ScCaSb(001) surface (space group I4/mmm, tetragonal) (16.0 Å thick) was studied in LDA, where its WF equals 2.32 eV.
Within r2SCAN, the (001) surface of MgYGe (space group I4/mmm) (15.1 Å film) is found to have a WF of 2.95 eV.
MoTiC(11-20) surface (space group R3m, rhombohedral) (7.5 Å thick) was studied in HISS, where its WF equals 3.36 eV.
A (100) film of PtCo2Rh (film thickness ~7 Å) was studied in r2SCAN, where its WF equals 4.69 eV.
Within WC, In6Ag3Ba2(10-10) surface (space group P-62m, hexagonal) (22.3 Å thick) is found to have a WF of 2.66 eV.
Within r2SCAN, CuFe3Sc2(10-10) surface (space group P63/mmc, hexagonal) (4.2 Å thick) is found to have a WF of 3.22 eV.
Al3Nb5(101) surface (space group I4/mcm, tetragonal) (4.5 Å thick) was studied in r²SCAN+D3(BJ)-ATM, where its WF equals 3.99 eV.
Within PBEsol, In4Sc4Y5(101) surface (space group I4/m, tetragonal) (8.8 Å thick) is found to have a WF of 3.32 eV.
Pd2LaBaSb2(11-20) surface (space group P-3m1, trigonal) (6.8 Å thick) was studied in r²SCAN+SOC, where its WF equals 3.79 eV.
Within PBEsol, Y4SnC2Bi(11-20) surface (space group P-6m2, hexagonal) (7.2 Å thick) is found to have a WF of 2.69 eV.
The (001) surface of NbRuP (space group Pnma) (14.3 Å film) was studied in PBEsol, where its WF equals 4.06 eV.
Within LDA, Ti2GeN(11-20) surface (space group R-3m, rhombohedral) (7.5 Å thick) is found to have a WF of 3.44 eV.
Zr4ScN5(110) surface (space group I4/m, tetragonal) (10.1 Å thick) was studied in PBEsol, where its WF equals 2.47 eV.
Within HSE06, PtV8(101) surface (space group I4/mmm, tetragonal) (8.6 Å thick) is found to have a WF of 3.77 eV.
Within LDA, WTa5(110) surface (space group P4/mmm, tetragonal) (9.2 Å thick) is found to have a WF of 4.54 eV.
The (100) surface of CaMg2Zn9 (space group C2/m) (8.5 Å film) was studied in HSE06, where its WF equals 4.15 eV.
NiPdGeSi(010) surface (space group Pmc21, orthorhombic) (5.9 Å thick) was studied in PBEsol, where its WF equals 4.37 eV.
A (100) film of Zn3AuCa (approximately 8 Å thick, with Pt on the outermost Au sites) was studied in r2SCAN, where its WF equals 3.21 eV.
Within HSE06, the (10-10) surface of PdF3 (space group P321) (10.9 Å film) is found to have a WF of 8.75 eV.
Within PBEsol+SOC, CuPd3(0001) surface (space group P63/mmc, hexagonal) (8.9 Å thick) is found to have a WF of 5.22 eV.
Within r2SCAN, AlPdSrBa(11-20) surface (space group R3m, rhombohedral) (11.0 Å thick) is found to have a WF of 2.67 eV.
ZnRhSr(010) surface (space group Pnma, orthorhombic) (9.0 Å thick) was studied in r2SCAN, where its WF equals 3.02 eV.
NiPt2Co(100) surface (space group I4/mmm, tetragonal) (7.5 Å thick) was studied in r²SCAN+rVV10, where its WF equals 5.15 eV.
Within HSE06, PtNb2(101) surface (space group I4/mcm, tetragonal) (6.0 Å thick) is found to have a WF of 4.31 eV.
CoZrSi(100) surface (space group Pnma, orthorhombic) (16.0 Å thick) was studied in v2-sregTM, where its WF equals 4.79 eV.
Within PBEsol, NiTa2Si2(100) surface (space group C2/m, monoclinic) (8.3 Å thick) is found to have a WF of 4.48 eV.
Cu4Ni3Co(11-20) surface (space group R3m, rhombohedral) (4.9 Å thick) was studied in PBEsol, where its WF equals 4.55 eV.
Within r²SCAN-L, Zn4Pd4Ba3(001) surface (space group I-43m, cubic) (7.9 Å thick) is found to have a WF of 3.65 eV.
A (001) film of Ni4Pt5 (~8 Å thick ({210} of the parent cubic lattice)) was studied in LDA, where its WF equals 4.93 eV.
Within PBEsol+D3, a sheet of GeSeTe (space group Pmm2, orthorhombic) (5-layer-thick film) (remark: doubtful) is found to have a WF of 4.59 eV.
Within r²SCAN-L, the (10-10) surface of TiCoSn (space group P63/mmc) (11.4 Å film) is found to have a WF of 4.77 eV.
VTiC(110) surface (space group I-42d, tetragonal) (7.3 Å thick) was studied in WC (remark: doubtful: the cells may be in different spin or electronic states, so their differences needn't come from the stated change), where its WF equals 2.50 eV.